Computed values

| crystal | space group | system | theory | result |
|---|---|---|---|---|
| 4H-SiC | - | vanadium-on-Si substitution complexed with a C-on-Si antisite, 4H polytype, charge state 0, S = 1/2, both on quasi-cubic Si sites, approximately C1 symmetry | HSE | total net spin on carbon atoms -0.07 electrons; total net spin on silicon atoms 0.05 electrons; total net spin on vanadium atoms 1.02 electrons |
| Ge | - | substitutional S atom complexed with a substitutional C atom (SGe–CGe), experimental lattice constants, +1 charge state, S = 1/2, approximate C_3v symmetry | HSE | total net spin on carbon atoms 0.68 electrons; total net spin on germanium atoms 0.30 electrons; total net spin on sulfur atoms 0.02 electrons |
| sinoite (Si2N2O) | - | O-on-N antisite complexed with a C-on-N substitution (ON–CN), +1 charge state, S = 1/2, symmetry close to C1 | PBEsol on HSE06 geometries | total net spin on carbon atoms 0.73 electrons; total net spin on nitrogen atoms 0.13 electrons; total net spin on oxygen atoms 0.08 electrons; total net spin on silicon atoms 0.06 electrons |
| hafnium zirconium oxide (HfZrO4) | Pc | Si-on-Hf substitution complexed with a C-on-O substitution (SiHf–CO), polar orthorhombic phase, alternating Hf/Zr (001) layers, charge state +1, S = 1/2, O site coordinated by 2 Hf and 1 Zr (average distance 2.11 Å), approximately C1 symmetry | r²SCAN on HSE06 geometries | total net spin on carbon atoms 0.75 electrons; total net spin on hafnium atoms 0.01 electrons; total net spin on oxygen atoms 0.21 electrons; total net spin on silicon atoms 0.03 electrons; total net spin on zirconium atoms 0.01 electrons |